Simulation summary

a-SiO2 with an OH site density of 4.1 sites/nm², reaction O-H* + Hf(OiPr)4 → O-Hf(OiPr)3* + iPrOH (Hf(OiPr)4 = tetraisopropoxohafnium) at a full inhibitor layer of bis(dimethylamino)dimethylsilane (bound by SiMe2(NMe2)2 + H* → SiC4H12N* + C2H7N; 2.1 per nm²), less one molecule per cell,, 1.45 nm² supercell by r2SCAN+rVV10 (remark: an unconfirmed saddle; one patch of a glass that a learned potential made; the reference layer relaxed to a lower form; the slab has a lower form) → reacting H-O distance at the transition state (shorter of two) 1.14 Å, reacting H-O distance at the transition state (longer of two) 1.29 Å, reacting Hf-O distance at the transition state (shorter of two) 2.09 Å, reacting Hf-O distance at the transition state (longer of two) 2.40 Å